compound; case; theory; remark; result
low-density amorphous structure of InGaZnO4 at 4.75 grams per cubic centimetre; "Ga atom (neighbours O at 1.82, 1.84, 1.85 and 1.89 Å; nearest metal Zn at 2.71 Å; 4.13 Å from the defect) at an O vacancy (charge +1; the missing O was bonded to 2 In, 1 Ga and 1 Zn; nearest metals Ga at 1.9 Å, Zn at 2.4 Å, In at 2.7 Å, In at 2.8 Å and Zn at 3.4 Å)"; r2SCAN; "a learned potential made the glass; this form is never the stable one in HSE06"; "net s spin on the atom (in its PAW sphere) 0.002 electrons; net p spin on the atom (in its PAW sphere) 0.003 electrons; net d spin on the atom (in its PAW sphere) 0.001 electrons"
a-InZnO (In:Zn = 1:2); "O atom (neighbours Zn at 1.92 Å (which has 4 O), In at 2.20 Å (6 O), In at 2.28 Å (6 O), In at 2.31 Å (6 O); H at 2.24 Å; 2.24 Å from the defect) at interstitial H (charge 0; as H on metal; nearest metals Zn at 1.7 Å, Zn at 1.8 Å, In at 2.3 Å, In at 2.7 Å and Zn at 3.5 Å)"; HSE06 on r2SCAN geometries; "a learned potential made the glass; this form is never the stable one in HSE06"; "net s spin on the atom (in its PAW sphere) 0.006 electrons; net p spin on the atom (in its PAW sphere) 0.126 electrons"
amorphous Ga-Zn oxide (Ga:Zn = 1:5); "O atom (neighbours Zn at 1.88 Å (which has 2 O), Zn at 2.01 Å (3 O), Ga at 2.05 Å (5 O), Zn at 2.23 Å (4 O); 2.55 Å from the defect) at an O vacancy holding one H (charge 0; as H on metal; the missing O was bonded to 4 Zn; nearest metals Zn at 1.8 Å, Zn at 1.8 Å, Zn at 2.2 Å, Zn at 2.7 Å and Zn at 3.3 Å)"; HSE06 on r2SCAN geometries; "a learned potential made the glass; it may ionize in a larger cell; this form is never the stable one in HSE06"; "net s spin on the atom (in its PAW sphere) 0.007 electrons; net p spin on the atom (in its PAW sphere) 0.056 electrons"
a-GaZnO (Ga:Zn = 2:1); "Zn atom (neighbours O at 1.89, 1.94 and 1.98 Å; nearest metal Ga at 2.80 Å; 1.93 Å from the defect) at an O vacancy (charge +1; the missing O was bonded to 2 Ga and 1 Zn; nearest metals Zn at 1.9 Å, Ga at 2.1 Å, Ga at 2.3 Å, Ga at 3.5 Å and Zn at 3.8 Å)"; HSE06 on r2SCAN geometries; "a learned potential made the glass; this form is never the stable one in HSE06"; "net s spin on the atom (in its PAW sphere) 0.030 electrons; net p spin on the atom (in its PAW sphere) 0.043 electrons; net d spin on the atom (in its PAW sphere) 0.017 electrons"
a-GaZnO (Ga:Zn = 5:1); "O atom (neighbours Ga at 1.87 Å (which has 5 O), Zn at 1.87 Å (4 O), Ga at 1.88 Å (3 O); 3.17 Å from the defect) at an O vacancy (charge +1; the missing O was bonded to 3 Ga; nearest metals Ga at 2.0 Å, Ga at 2.4 Å, Ga at 2.5 Å, Ga at 3.1 Å and Zn at 3.5 Å)"; r2SCAN; "a learned potential made the glass; this form is never the stable one in HSE06"; "net s spin on the atom (in its PAW sphere) 0.007 electrons; net p spin on the atom (in its PAW sphere) 0.067 electrons"
a-GaZnO (Ga:Zn = 1:1); "O atom (neighbours Ga at 1.83 Å (which has 4 O), Ga at 1.87 Å (3 O), Zn at 2.04 Å (4 O); 3.02 Å from the defect) at an O vacancy (charge +1; the missing O was bonded to 3 Ga; nearest metals Ga at 1.9 Å, Ga at 2.3 Å, Zn at 2.8 Å, Ga at 3.0 Å and Zn at 3.4 Å)"; r2SCAN; "a learned potential made the glass; this form is never the stable one in HSE06"; "net s spin on the atom (in its PAW sphere) 0.009 electrons; net p spin on the atom (in its PAW sphere) 0.050 electrons"
a-In–Ga–Zn–O with cation ratio In:Ga:Zn = 1:1:2; "Zn atom (neighbours O at 1.92, 1.94, 2.11, 2.14 and 2.26 Å; nearest metal Zn at 2.77 Å; 3.85 Å from the defect) at interstitial H (charge 0; as H on metal; nearest metals Zn at 1.7 Å, Zn at 1.7 Å, Ga at 2.7 Å, Zn at 3.1 Å and In at 3.2 Å)"; HSE06 on r2SCAN geometries; "a learned potential made the glass; the structure isn't a minimum in HSE06; this form is never the stable one in HSE06"; "net s spin on the atom (in its PAW sphere) -0.001 electrons; net p spin on the atom (in its PAW sphere) 0.000 electrons; net d spin on the atom (in its PAW sphere) 0.004 electrons"
a-InZnO (In:Zn = 1:5); "Zn atom (neighbours O at 1.95, 1.95, 1.97 and 2.00 Å; nearest metal Zn at 2.77 Å; 2.76 Å from the defect) at interstitial H (charge 0; as H on metal; nearest metals Zn at 1.7 Å, Zn at 1.7 Å, Zn at 2.6 Å, Zn at 2.8 Å and Zn at 2.9 Å)"; HSE06 on r2SCAN geometries; "a learned potential made the glass; this form is never the stable one in HSE06"; "net s spin on the atom (in its PAW sphere) -0.001 electrons; net p spin on the atom (in its PAW sphere) -0.001 electrons; net d spin on the atom (in its PAW sphere) 0.001 electrons"
a-In–Ga–Zn–O with cation ratio In:Ga:Zn = 2:3:1; "O atom (neighbours Ga at 1.90 Å (which has 4 O), Zn at 2.03 Å (4 O), Ga at 2.03 Å (5 O), In at 2.19 Å (5 O); 2.37 Å from the defect) at an O vacancy (charge +1; the missing O was bonded to 1 In and 2 Ga; nearest metals Ga at 1.8 Å, In at 2.1 Å, Ga at 2.6 Å, Ga at 3.4 Å and Ga at 3.7 Å)"; HSE06 on r2SCAN geometries; "a learned potential made the glass; this form is never the stable one in HSE06"; "net s spin on the atom (in its PAW sphere) 0.010 electrons; net p spin on the atom (in its PAW sphere) 0.035 electrons"
amorphous In-Ga oxide (In:Ga = 1:2); "O atom (neighbours Ga at 1.97 Å (which has 4 O), Ga at 2.02 Å (5 O), In at 2.17 Å (6 O), Ga at 2.24 Å (4 O); 2.66 Å from the defect) at an O vacancy (charge +1; the missing O was bonded to 3 Ga; nearest metals Ga at 1.6 Å, Ga at 1.9 Å, Ga at 2.2 Å, In at 3.2 Å and Ga at 3.7 Å)"; r2SCAN; "a learned potential made the glass; this form is never the stable one in HSE06"; "net s spin on the atom (in its PAW sphere) 0.013 electrons; net p spin on the atom (in its PAW sphere) 0.099 electrons"
amorphous In-Ga oxide (In:Ga = 1:5); "Ga atom (neighbours O at 1.80, 1.84 and 1.91 Å; nearest metal Ga at 2.77 Å; 1.78 Å from the defect) with the most spin in its sphere at an O vacancy (charge +1; the missing O was bonded to 3 Ga; nearest metals Ga at 1.7 Å, Ga at 1.8 Å, Ga at 2.3 Å, Ga at 2.7 Å and Ga at 3.4 Å)"; HSE06 on r2SCAN geometries; "a learned potential made the glass; the structure isn't a minimum in HSE06; this form is never the stable one in HSE06"; "net s spin on the atom (in its PAW sphere) 0.073 electrons; net p spin on the atom (in its PAW sphere) 0.085 electrons; net d spin on the atom (in its PAW sphere) 0.009 electrons"
a-InGaO (In:Ga = 2:1); "In atom (neighbours O at 2.08, 2.11, 2.14, 2.29 and 2.31 Å; nearest metal In at 3.06 Å; 2.13 Å from the defect) at an O vacancy (charge +1; the missing O was bonded to 4 In; nearest metals In at 1.9 Å, In at 2.1 Å, In at 2.3 Å, In at 2.5 Å and Ga at 3.4 Å)"; HSE06 on r2SCAN geometries; "a learned potential made the glass; it may ionize in a larger cell; this form is never the stable one in HSE06"; "net s spin on the atom (in its PAW sphere) 0.036 electrons; net p spin on the atom (in its PAW sphere) 0.027 electrons; net d spin on the atom (in its PAW sphere) 0.009 electrons"
a-In–Ga–Zn–O with cation ratio In:Ga:Zn = 1:4:1; "Ga atom (neighbours O at 1.82, 1.83 and 1.93 Å; nearest metal Ga at 2.89 Å; 1.74 Å from the defect) with the most spin in its sphere at an O vacancy (charge +1; the missing O was bonded to 3 Ga; nearest metals Ga at 1.7 Å, Ga at 1.9 Å, Ga at 2.6 Å, Zn at 3.4 Å and Ga at 3.4 Å)"; r2SCAN; "a learned potential made the glass; this form is never the stable one in HSE06"; "net s spin on the atom (in its PAW sphere) 0.072 electrons; net p spin on the atom (in its PAW sphere) 0.096 electrons; net d spin on the atom (in its PAW sphere) 0.011 electrons"
a-In–Ga–Zn–O with cation ratio In:Ga:Zn = 2:1:1; "H atom (neighbours Zn at 1.67 Å (which has 4 O), In at 1.94 Å (4 O); nearest O at 2.53 and 2.73 Å; H at 2.11 Å) at an O vacancy holding two H (charge +1; as two H on metals; the missing O was bonded to 1 In, 1 Ga and 2 Zn; nearest metals In at 1.8 Å, Zn at 2.2 Å, Zn at 2.2 Å, Ga at 2.3 Å and Zn at 3.5 Å)"; LAK on r2SCAN geometries; "a learned potential made the glass; the structure isn't a minimum in HSE06; this form is never the stable one in HSE06"; net s spin on the atom (in its PAW sphere) 0.117 electrons
a-InGaO (In:Ga = 1:1); "O atom (neighbours Ga at 1.87 Å (which has 4 O), In at 2.14 Å (5 O), In at 2.14 Å (4 O); 2.34 Å from the defect) at an O vacancy (charge +1; the missing O was bonded to 2 In and 1 Ga; nearest metals Ga at 1.7 Å, In at 1.9 Å, In at 2.7 Å, Ga at 3.1 Å and Ga at 3.3 Å)"; LAK on r2SCAN geometries; "a learned potential made the glass; this form is never the stable one in HSE06"; "net s spin on the atom (in its PAW sphere) 0.005 electrons; net p spin on the atom (in its PAW sphere) 0.071 electrons"
a-In–Ga–Zn–O with cation ratio In:Ga:Zn = 1:3:2; "Zn atom (neighbours O at 1.89, 2.03, 2.05 and 2.08 Å; nearest metal Ga at 3.01 Å; 4.73 Å from the defect) at an O vacancy (charge +1; the missing O was bonded to 3 Ga; nearest metals Ga at 1.7 Å, Ga at 1.7 Å, Zn at 3.1 Å, Ga at 3.3 Å and Zn at 3.3 Å)"; HSE06 on r2SCAN geometries; "a learned potential made the glass; this form is never the stable one in HSE06"; "net s spin on the atom (in its PAW sphere) 0.003 electrons; net p spin on the atom (in its PAW sphere) 0.002 electrons; net d spin on the atom (in its PAW sphere) 0.000 electrons"
amorphous In-Zn oxide (In:Zn = 1:3); "O atom (neighbours Zn at 1.98 Å (which has 3 O), Zn at 2.06 Å (4 O), In at 2.16 Å (5 O), Zn at 2.21 Å (4 O); 1.69 Å from the defect) at an O vacancy (charge +1; the missing O was bonded to 1 In and 3 Zn; nearest metals Zn at 1.6 Å, In at 2.1 Å, Zn at 2.1 Å, Zn at 2.5 Å and Zn at 3.1 Å)"; HSE06 on r2SCAN geometries; "a learned potential made the glass; it may ionize in a larger cell; this form is never the stable one in HSE06"; "net s spin on the atom (in its PAW sphere) 0.009 electrons; net p spin on the atom (in its PAW sphere) 0.047 electrons"
amorphous In-Ga-Zn oxide (In:Ga:Zn = 1:1:4); "Zn atom (neighbours O at 1.94, 1.96, 1.96 and 2.03 Å; nearest metal Zn at 2.64 Å; 3.41 Å from the defect) at an O vacancy (charge +1; the missing O was bonded to 1 Ga and 2 Zn; nearest metals Ga at 1.7 Å, Zn at 1.9 Å, Zn at 2.8 Å, Ga at 3.3 Å and Zn at 3.4 Å)"; HSE06 on r2SCAN geometries; "a learned potential made the glass; this form is never the stable one in HSE06"; "net s spin on the atom (in its PAW sphere) -0.002 electrons; net p spin on the atom (in its PAW sphere) -0.002 electrons; net d spin on the atom (in its PAW sphere) 0.001 electrons"
a-In–Ga–Zn–O with cation ratio In:Ga:Zn = 1:2:1; "Ga atom (neighbours O at 1.83, 1.83, 1.84 and 1.86 Å; nearest metal Zn at 3.09 Å; 4.48 Å from the defect) at an O vacancy (charge +1; the missing O was bonded to 3 Ga; nearest metals Ga at 1.8 Å, Ga at 1.8 Å, Ga at 2.4 Å, Ga at 3.3 Å and Zn at 3.4 Å)"; LAK on r2SCAN geometries; "a learned potential made the glass; this form is never the stable one in HSE06"; "net s spin on the atom (in its PAW sphere) 0.001 electrons; net p spin on the atom (in its PAW sphere) 0.002 electrons; net d spin on the atom (in its PAW sphere) 0.001 electrons"
amorphous form of Ga2O3; "Ga atom (neighbours O at 1.88, 1.90, 1.90 and 1.99 Å; nearest metal Ga at 2.76 Å; 2.0 Å from the defect) at an O vacancy (charge +1; the missing O was bonded to 3 Ga; nearest metals Ga at 1.7 Å, Ga at 2.0 Å, Ga at 2.8 Å, Ga at 3.1 Å and Ga at 3.4 Å)"; HSE06 on r2SCAN geometries; "a learned potential made the glass; it may ionize in a larger cell; this form is never the stable one in HSE06"; "net s spin on the atom (in its PAW sphere) 0.060 electrons; net p spin on the atom (in its PAW sphere) 0.041 electrons; net d spin on the atom (in its PAW sphere) 0.013 electrons"
a-GaZnO (Ga:Zn = 1:2); "O atom (neighbours Ga at 1.84 Å (which has 4 O), Zn at 1.94 Å (4 O), Zn at 2.04 Å (4 O); 2.88 Å from the defect) at an O vacancy (charge +1; the missing O was bonded to 1 Ga and 2 Zn; nearest metals Ga at 1.7 Å, Zn at 2.0 Å, Zn at 2.3 Å, Ga at 3.2 Å and Ga at 3.5 Å)"; r2SCAN; "a learned potential made the glass; this form is never the stable one in HSE06"; "net s spin on the atom (in its PAW sphere) 0.007 electrons; net p spin on the atom (in its PAW sphere) 0.045 electrons"